CsRbGe₂F₆ (space group Pm)
functional: WC
computed min. direct gap: 3.569 eV

In₅GaP₅As (space group P3m1), -2% biaxial strain parallel to (112̄0)
functional: r²SCAN+SOC
computed min. direct gap: 0.466 eV

ZnIn₂Se₄ (zinc indium selenide) (space group R3m)
functional: r²SCAN+D4
computed min. direct gap: 0.321 eV
expt.: ZnIn2Se4 (phase not stated): smallest direct gap 2.0 eV

vacancy-ordered double perovskite Cs2PbCl6 (space group Fm-3m)
functional: r²SCAN
computed min. direct gap: 1.712 eV